1. stack of monoclinic HfO2(001) between TaC(001) electrodes, interface 2: DFT-r2SCAN (remark: one small model of the interface) areal density of electrode–oxide C-Hf bonds 3.0 per nm², arithmetic mean of the C-Hf bond lengths linking the electrode to the oxide 2.36 Å, areal density of electrode–oxide Ta-Hf bonds 0.8 per nm², arithmetic mean of the Ta-Hf bond lengths linking the electrode to the oxide 3.08 Å, areal density of electrode–oxide Ta-O bonds 8.3 per nm², arithmetic mean of the Ta-O bond lengths linking the electrode to the oxide 2.20 Å
2. tantalum monoarsenide (TaAs) in I4₁md, isolated [110] wire in vacuum, 0.6 nm in diameter,, 8 atoms per repeat, as Ta4As4, 300 K, current along the wire: RPBE on rescaled r²SCAN geometries (remark: not checked against measurements; partly reconstructed from the ideal cut) ballistic-limit conductance (chemical potential shift Δμ = -0.2 eV) 3.01 G₀, ballistic-limit conductance (chemical potential shift Δμ = -0.1 eV) 3.00 G₀, ballistic-limit conductance (chemical potential shift Δμ = +0.1 eV) 3.00 G₀, ballistic-limit conductance (chemical potential shift Δμ = +0.2 eV) 2.93 G₀
3. bare (111) face of Pt, one impact of a neutral 4 eV Xe atom, incident at 45° from the normal, on a line that passes 1.09 Å from Pt at the top and 1.00 Å from Pt at the top, slab at 0 K, depths below the host's highest atom, negative above it: r²SCAN molecular dynamics (remark: one trajectory, not a mean) increase in potential energy at t = 148.6 fs 1.82 eV, increase in potential energy at t = 178.6 fs 1.08 eV, increase in potential energy at t = 214.6 fs 1.14 eV, increase in potential energy at t = 250.6 fs 1.00 eV, increase in potential energy at t = 322.6 fs 0.73 eV, increase in potential energy at t = 358.6 fs 0.61 eV
4. rock salt Al0.67Sc0.33N with Zn on 4.17% of the cation sites and Ti on 4.17% of the cation sites, stress-free, one quasi-random Al28Sc16Ti2Zn2N48 cell: DFT (LDA) (remark: the same calculation in r2SCAN+rVV10 missed its lab check) relative energy (wurtzite phase = 0) -2.8 meV per formula unit
5. sinoite (disilicon dinitride oxide), Co replacing Si, in its lowest form at each charge: DFT-HSE06 (remark: the supercell may bias an open shell's anisotropy; not checked against measurements) lowest eigenvalue of the elastic dipole tensor in charge state 0 (positive for lattice expansion) 4.2 eV, median of the three elastic dipole tensor eigenvalues for the defect with charge 0 (positive when the crystal tends to expand) 6.8 eV, largest eigenvalue of the defect force-dipole tensor at charge 0 (positive when the defect expands the lattice) 7.5 eV
6. V_O near the HfO₂/Si(001) interface, 2.6 Å into the amorphous HfO2 from interface 2, the lower (001) face of Si against HfO2, at a site bonded to 3 Hf: DFT-HSE06 (remark: one site in one model; one charge is only metastable; the glass itself may hold the carrier; a lower structure may be missing; this method missed its lab check) Fermi energy relative to the Si VBM at which charge states +2 and +1 are equally stable 1.31 eV, (+2/+1) charge transition level below the CBM of Si -0.18 eV, defect level (+2/+1) above E_V of a-HfO₂ 4.09 eV, thermodynamic transition level (+2/+1), energy below the conduction band minimum of amorphous HfO₂ 1.47 eV
7. thermally activated ALD of ruthenium on Ru(0001) using Ru(η5-C5H4Et)(η5-2,4-Me2C5H5)/O₃ cycles, doses: 10 Pa for 2 s then 100 Pa for 10 s, with 5 s purges, dmpd: 2,4-dimethylpentadienyl: a mean-field microkinetic model on rev-vdW-DF2 (worse than guessing on published processes) (remark: this model missed its lab check; the model has no sink for the precursor's carbon, so any that stays limits growth; self-limited growth, with solid RuO2 favoured) net Ru GPC at 300 °C 1.4 atoms/nm²
8. single K impurity atom in H-free SiOC glass with 9% C, charge +1, mean over cells: DFT-r2SCAN (remark: not checked against measurements; the glass is a bond-switching model; a lower path may be missing) diffusion barrier for 10 Å of travel starting at the global-minimum site 0.45 eV
9. one Ti atom on a perfect GaS monolayer without a substrate: RPBE on r²SCAN+rVV10 geometries (remark: not checked against measurements; the highest hop lies on one face, not in the crossing; a lower state that displaces an atom of the sheet isn't counted) through-sheet diffusion barrier from the deepest site 0.98 eV
10. antipolar Pbca-HfO₂ with 6.25% of the host cations replaced by dysprosium and 1.56% of the oxygen sites left vacant to compensate, stress-free, one quasi-random Hf30Dy2O63 cell: r²SCAN+rVV10 (remark: not checked against measurements) shortest cell edge in the pseudocubic setting 5.024 Å, intermediate axis length of the pseudocubic unit cell 5.070 Å, longest edge of the pseudocubic cell 5.236 Å
11. a free-standing (210) film of 16 cation layers cut from rock salt (Fm-3m) MgO, bare: r²SCAN+rVV10 (remark: this method missed its lab check) (d_7,8 − d_bulk)/d_bulk for cation planes numbered from the surface (mean over both sides of the slab) 0.2 %, (d_8,9 − d_bulk)/d_bulk for cation planes numbered from the surface (mean over both sides of the slab) -0.6 %
12. gas-phase DEA channel MoBr₂(CO) + e⁻ → MoBr₂⁻ + CO: r²SCAN-D4//ωB97X-D3(BJ) (remark: not checked against measurements) thermochemical threshold at 0 K -1.20 eV
13. α-aluminium oxide in R3̄c, Hf replacing Al, net spin 0 μB at charge +1 and 1 μB at charge 0: DFT-r2SCAN (remark: this method missed its lab check) (+/0) thermodynamic transition level above the valence band edge 5.95 eV, (+/0) thermodynamic transition level below the conduction band edge 1.20 eV
14. *AlBr₂I → *AlBr₂ + *I on Al₃Ti(110) (Al-terminated): r²SCAN+rVV10//rev-vdW-DF2 (remark: the same calculation in rev-vdW-DF2 missed its lab check; no saddle was found on the path) barrier along the proposed path, relative to the adsorbed reactant 0.04 eV, highest energy on the proposed pathway, relative to the vapour-phase reactant -2.30 eV
15. unpassivated Ge(100) surface, p(2×2) reconstruction with buckled dimers, etch step CF4(g) → CF3 (on 1 Ge) + F (on 1 Ge) (CF4 breaking its C-F bond), 1.28 nm² cell: transition-state theory on HSE06-D3(BJ)//r²SCAN+rVV10 (remark: not checked against measurements) log10 of the pseudo-first-order rate constant in s⁻¹ per free site, from the gas at 1 Torr and 25 °C -28.6, log10 of the pseudo-first-order rate constant in s⁻¹ per free site, from the gas at 1 Torr and 250 °C -14.7, log10 of the pseudo-first-order rate constant in s⁻¹ per free site, from the gas at 1 Torr and 600 °C -7.0, log10 of the surface reaction rate constant in s⁻¹ at 25 °C, from the adsorbed state -21.0, log10 of the surface reaction rate constant in s⁻¹ at 250 °C, from the adsorbed state -6.3
16. Br₂ adsorbate on dimerized Si₀.₅Ge₀.₅(100), 2×1 reconstruction, every dimer atom carrying exactly one H, coverage 0.82 per nm², intact: r²SCAN+rVV10 (remark: one random arrangement of the alloy; at best metastable, as a reacted form is lower in r2SCAN+rVV10) shortest bond from adsorbate Br to surface H 2.01 Å, largest change in Br-Br bond length on adsorption 0.099 Å
17. interstitial B at the Σ7 (321)[-111] symmetric tilt grain boundary in bcc W, one B atom per 0.38 nm² of boundary, pulled along its normal at 0 K with the lateral lattice held, 60-site bicrystal 5.5 Å across at its narrowest with boundaries 13 Å apart, strain counted from the clean bicrystal's length, tension positive: DFT-r2SCAN normal stress σ at a strain of 15.75% 38.3 GPa
18. freestanding AlN thin film with (112̄0) orientation and 5 cation layers derived from the wurtzite structure (P63mc), bare: r²SCAN+rVV10 (remark: not checked against measurements) surface energy per unit area (mean of both faces) 2.74 J/m², E_rel (ref. bulk WZ, P63mc) 914.1 meV per cation, absolute value of the vacuum-level discontinuity across the film 0.00 eV
19. gas-phase reaction AlH2(iPr-amd) → AlH2(CH3) + CH3CH(CH3)NC(CH3)NCHCH3, iPr-amd: N,N'-diisopropylacetamidinate: ωB97M(2)//PBE0-D3(BJ) (remark: the same calculation in ωB97M-V missed its lab check on main-group barriers; the saddle lies below the separated products; a bond opens before this saddle, over an unknown barrier) single-step activation enthalpy at 298 K 228.2 kJ mol⁻¹
20. gas-phase reaction [Mg(CF3)2]2 → 2 Mg(CF3)2: ωB97M-V//PBE0-D3(BJ) (remark: not checked against measurements; a species has a lower, rearranged form) ΔH_diss(298 K) 192.4 kJ mol⁻¹, Gibbs free energy change of the reaction at 298 K and 1 bar 136 kJ mol⁻¹, Gibbs free energy change of the reaction at 500 K and 1 bar 98 kJ mol⁻¹, Gibbs free energy change of the reaction at 700 K and 1 bar 62 kJ mol⁻¹
21. HfCp2Me2 adsorbed on bare α-MoO3(010), coverage 0.77 per nm², reacted: its Hf on 1 O, rearranged, and in the adsorbate 1 Hf-C bond opened and 1 Hf-H and 1 C-C bonds formed: r²SCAN+rVV10 (remark: not checked against measurements; electrons probably enter the slab's conduction band, so it's sensitive to the cell and method; other products may be lower) reactive adsorption energy from the gas (negative if exothermic) -3.30 eV
22. migration of atomic hydrogen into the Al-terminated (001) face of θ-phase CuAl₂, the most weakly bound atom of an adsorbed layer of 9.6 H atoms/nm² (7 per cell), with the others left on the surface, from its most stable site on the surface to that up to 2.15 Å deep, no tunneling: BEEF-vdW + harmonic transition-state theory on rescaled rev-vdW-DF2 geometries and vibrations (remark: not checked against measurements; the saddle leads to a state with another adatom moved) log₁₀(k/s⁻¹) at 200 °C 5.6, log₁₀(k/s⁻¹) at 300 °C 6.9, log₁₀(k/s⁻¹) at 400 °C 7.8
23. bare Mo(110) versus amorphous SiO2 with 4.1 OH per nm², initial uptake of Mo(C6H6)2 after the inhibitor acetylacetone (enol) (100 Pa; a full layer wherever it stays), precursor at 10 Pa: transition-state theory on rev-vdW-DF2//r²SCAN+rVV10 (no better than guessing on published processes) (remark: this method missed its lab check on sticking probabilities; first steps on ideal surfaces, not a film's selectivity; one patch of a glass that a learned potential made; the limits are for a further step that takes 1 s or no time; the slab has a lower form; this approach missed its lab check on selectivity; uptake on Mo(110) is rough; uptake on SiO2 may be too low) lower bound on log10 of the ratio of uptake rates, Mo(110) to SiO₂, at 150 °C -19.2, lower bound on log10 of the ratio of uptake rates, Mo(110) to SiO₂, at 250 °C -14.9, lower bound on log10 of the ratio of uptake rates, Mo(110) to SiO₂, at 350 °C -11.9, upper estimate of log10 of the uptake rate on Mo(110) relative to SiO₂ at 150 °C -15.8, upper estimate of log10 of the uptake rate on Mo(110) relative to SiO₂ at 250 °C -9.5, upper estimate of log10 of the uptake rate on Mo(110) relative to SiO₂ at 350 °C -5.2
24. aqueous [Ce(O₂)(H₂O)₆]²⁺ ion, distorted dodecahedral, singlet, ligand bound by 2 O; ligand, in any protonation state: peroxide: ωB97M-V/SMD//B3LYP-D4 with no outer waters (remark: a structure keeps a stray imaginary mode) q_IAO(Ce) 1.44 e, IAO charge on the O₂ ligand -0.64 e, average IAO charge per water ligand 0.20 e, most positive IAO partial charge among the hydrogen atoms 0.436 e